Simulation summary

Q: What does r2SCAN-D4//ωB97X-D3(BJ) give for the gas-phase ion-pair formation e⁻ + SiH3(SiMe3) → SiH3⁻ + SiMe3⁺ + e⁻ (remark: not checked against measurements)?
A: The thermodynamic threshold (T = 0 K) is 8.13 eV.

Task: estimate the DFT-r2SCAN result for an O atom (bonded to 1 In, 1 Ga and 1 Zn; 2.25 Å from the defect) at interstitial H (charge +1; as a hydroxyl; nearest metals In at 2.5 Å, Zn at 2.5 Å, Zn at 2.7 Å, Zn at 2.7 Å and In at 2.7 Å) in melt-quenched amorphous InGaZnO4 (quench rate 270 K/ps) (remark: such values missed their lab check; a learned potential made the glass).
Answer: ¹⁷O C_Q 4.91 MHz and η (EFG) 0.25

Task: estimate the ωB97M-V//ωB97X-D3(BJ) result for the gas-phase release of a singly charged chlorine cation from YCl3(NH3)⁺ to form YCl2(NH3) (remark: not checked against measurements).
Answer: dissociation energy D_0 8.68 eV

Task: estimate the rev-vdW-DF2 result for adsorbed CH2C on the Al-terminated γ-TiAl(110) surface (remark: this method missed its lab check).
Answer: formation energy (reference species: CH4(g), H2(g)) 2.02 eV

Q: What does HSE06 on r2SCAN+rVV10 geometries give for layered hexagonal (held flat) AlN with Mg on 12.5% of the cation sites and Si on 12.5% of the cation sites (stress-free, one quasi-random Al36Mg6Si6N48 cell) (remark: not checked against measurements)?
A: The ΔEv relative to wurtzite (anion alignment) is 0.39 eV and the CBO with respect to the wurtzite phase (anion-aligned, positive if higher than in wurtzite) is 0.32 eV.

Q: What does r2SCAN-D4//ωB97X-D3(BJ) give for the gas-phase dissociative ionization e⁻ + SnEtCl → SnEt + Cl⁺ + 2 e⁻ (remark: not checked against measurements)?
A: The thermodynamic threshold (T = 0 K) is 17.05 eV.

Q: What does HSE06 ΔSCF give for a Si atom (bonded to 3 O at 1.62 to 1.66 Å and 1 Si at 2.47 Å; 1.3 Å from the defect's centre; 5.6 Å into the amorphous SiO2 from the interface) at an O vacancy (charge 0; 5.6 Å into the amorphous SiO2 from the interface) in a stack of SiO2 on Si0.75Ge0.25(001) biaxially strained to the Si lattice constant (remark: atoms' shifts narrowly missed their lab check; one small model of the interface; the alloy is an ordered stand-in; the frozen core made Si's shifts 12% too large in test molecules; includes this model's interface dipole)?
A: The Si 2p core-level shift relative to the mean binding energy inside defect-free Si0.75Ge0.25 is 3.76 eV.

Q: What does r2SCAN+rVV10 give for layered hexagonal (held flat) Al0.67Sc0.33N with B on 16.7% of the cation sites (clamped to the wurtzite phase's (0001) plane at +3% biaxial strain, one quasi-random Al24Sc16B8N48 cell)?
A: The average Bader charge per Al atom is 2.50 e, the average Bader charge per Sc atom is 1.89 e, the average Bader charge per B atom is 2.23 e and the average Bader charge per N atom is -2.25 e.

Task: estimate the r2SCAN on HSE06 geometries result for the (V_Si–V_C) defect complex in 3C-SiC (3C polytype, charge -1, spin 1/2, about Cs symmetry, nucleus: Si with 4 C at 1.88 to 1.89 Å, 4.62 Å from the atom with the most spin).
Answer: spin-up minus spin-down electron count in the atom's Voronoi cell 0.005 electrons

Task: estimate the PBE0-D4//rev-vdW-DF2 result for the sublimation 2 Cu(O2CtBu)(s) → Cu2C10H18O4(g) (crystallizing as chains in P-1, with Z = 10 for the primitive cell) (remark: the same calculation in rev-vdW-DF2 missed its lab check on differences between like compounds).
Answer: static energy of sublimation ΔE_sub, phonons and molecular vibrations excluded 136.4 kJ/mol and approximate solid-to-gas enthalpy change at 298 K (static energy change − 2RT) 131.4 kJ/mol

Task: estimate the a collision-limit estimate on CCSD(T)//PBE0-D3(BJ) result for the gas-phase reaction AlF3 → AlF2 + F (remark: not checked against measurements).
Answer: log10(k∞,max/s⁻¹) at 200 °C -53.8, log10(k∞,max/s⁻¹) at 300 °C -41.4 and log10(k∞,max/s⁻¹) at 400 °C -32.6

Q: What does DFT-r2SCAN give for C on O's site next to Mg on Hf's site in monoclinic HfO2 [P21/c] (charge +1, at a 3-fold site of O, C1 symmetry)?
A: The interatomic distance d_C–O from the defect C, averaged over 2 adjacent O atoms is 1.430 Å and the total spin magnetic moment is 1 μB.

Q: What does r2SCAN-D4//ωB97X-D3(BJ) give for the gas-phase dissociative electron attachment e⁻ + SiCl4(PMe3) → SiCl3(PMe3) + Cl⁻ (remark: not checked against measurements)?
A: The thermodynamic threshold (T = 0 K) is 0.46 eV.

Q: What does r2SCAN+rVV10 give for one H2 molecule in phosphosilicate glass with one P to eight Si (modelled as Si32P4O74) (at one cell's lowest site, centred 2.94 Å from the nearest atom of the undisturbed glass, closest contact H to O 2.60 Å) (remark: not checked against measurements; the glass is a bond-switching model)?
A: The incorporation energy relative to the isolated gas species (negative if bound) is -0.13 eV and the ZPE term in the dissolution energy is 0.06 eV.

Q: What does vdW-DF2 give for AlMe2Cl adsorbed on Ru(0001), with a quarter layer of O in hcp hollows (2×2) (molecular adsorption, coverage 0.99 nm⁻²) (remark: not checked against measurements)?
A: The adsorption energy referenced to ½ [Me2AlCl]2 is -1.23 eV.

Q: What does rev-vdW-DF2 give for Mo adlayer on the Si-terminated t-MoSi2(112) surface (slab area 1.24 × 10⁻¹⁴ cm² per cell) (remark: the surface itself rearranges; at best metastable in rev-vdW-DF2; lies above a mixture of thinner and denser layers in rev-vdW-DF2; may be far too high, as forms that rebuild the surface were set aside)?
A: The Φ at 12.9 adsorbates per nm² is 4.32 eV and the mean Bader charge per adsorbate at 12.9 per nm² is 0.07 e.